Calculated properties

Task: estimate the DFT-PBEsol result for trigonal Sc₂InN₃ [P3̄m1, trigonal].
Answer: theoretical width of the largest electronic gap close to EF 0.949 eV and theoretical HOMO-LUMO gap 0.949 eV

Q: What does rev-vdW-DF2 give for trigonal Mo₂SSe₃ [P3m1, trigonal]?
A: The theoretical width of the largest electronic gap close to EF is 0.747 eV and the theoretical HOMO-LUMO gap is 0.747 eV.